Simulation summary

* YNiZn3 in P21/m, (100) surface, 12.1 Å film: HSE06 (remark: doubtful: it includes the strain energy of another functional's geometry) surface energy per unit area 0.99 J/m^2
* orthorhombic Sc2SbSe in Pnma, No. 62, (001) surface, slab thickness = 20.2 Å: r2SCAN+SOC (remark: doubtful: it includes the strain energy of another functional's geometry) surface energy per unit area 1.34 J/m^2
* cubic Cs2MnBr6 in Fm-3m, No. 225, (110) surface, slab thickness = 11.2 Å: HSE06 surface energy per unit area 0.09 J/m^2
* orthorhombic Fe5Co6Al in Immm, No. 71, (001) surface, slab thickness = 11.9 Å: HSE06 (remark: doubtful: it includes the strain energy of another functional's geometry) surface energy per unit area 2.80 J/m^2